Computed values

Formula & System & Functional & Remark & Result \\
\hline
beta-silicon nitride & Ir$_\text{i}$, total spin moment of 0 μB in the -1 charge state and 1 μB in the -2 charge state & HSE06 & one charge is never the lowest (negative U); from an extrapolated curve; such values missed their lab check & relaxation energy (charge -2, from the geometry of charge -1) 1.64 eV; Huang Rhys factor (charge -2, from the geometry of charge -1) 76 \\
an isolated pair of neutral N and Tl atoms & lowest electronic state found, positive if the Tl end is positive & scalar-relativistic r2SCAN & - & dipole moment (0.2 Å apart) 0.46 D; dipole moment (0.25 Å apart) 1.47 D; dipole moment (0.3 Å apart) 1.09 D; dipole moment (0.35 Å apart) 0.23 D; dipole moment (0.4 Å apart) -0.86 D; dipole moment (0.45 Å apart) -2.03 D \\
the reaction acac* + CH3CH2OH* → Hacac* + CH3CH2O* on Ni(111) & Hacac: acetylacetone (enol), acac: acetylacetonate & harmonic transition-state theory on rev-vdW-DF2 & this method missed its lab check on barriers; a lower minimum lies just before the saddle & log10 of the forward rate constant in s⁻¹ (200 °C, per site at unit coverages) 12.2; log10 of the forward rate constant in s⁻¹ (300 °C, per site at unit coverages) 12.1; log10 of the forward rate constant in s⁻¹ (400 °C, per site at unit coverages) 12.1 \\
NH(a) → H(a) + N(a) dissociation step on the Al-terminated RuAl(100) facet & - & harmonic transition-state theory on r2SCAN+rVV10//rev-vdW-DF2 & the same calculation in rev-vdW-DF2 missed its lab check on barriers & log10 of the forward rate constant in s⁻¹ (200 °C) -1.9; log10 of the forward rate constant in s⁻¹ (300 °C) 0.7; log10 of the forward rate constant in s⁻¹ (400 °C) 2.6; log10 of the backward rate constant in s⁻¹ (300 °C, per site at unit coverages) 4.0 \\